Calculated properties

At the DFT-r2SCAN level, rock-salt lead monotelluride (Fm-3m, no. 225) shows a calculated Eg of 1.1 eV. When it is measured, the band gap is 0.31 eV (rock salt, 300 K). According to DFT-HSE06, a C-on-O substitution (next to 1 Rh) in Rh2CaBa3O9 (P-3m1, no. 164) (1-in-18 replacement) has a M_tot per cell of 6 Bohr magnetons and a max. atomic spin moment ms of 1.054 Bohr magnetons.